formula, symmetry, theory, volume-specific absorption cross-section σ_abs/V of a small sphere in H₂O (400–700 nm) [μm²/μm³], volume-specific absorption cross-section σ_abs/V of a small sphere in H₂O (700–1350 nm) [μm²/μm³]
Ta2NbMn3, P4/mmm, DFT (r2SCAN), 6.8, 2.0
Ba2Pt2Zn, Fdd2, DFT (r2SCAN), 21, 7.3
Y3NiIn3Si2, P-62m, DFT (r2SCAN), 11, 4.5
Ba₂AgSn₆, P-3m1, DFT (r2SCAN), 13, 4.4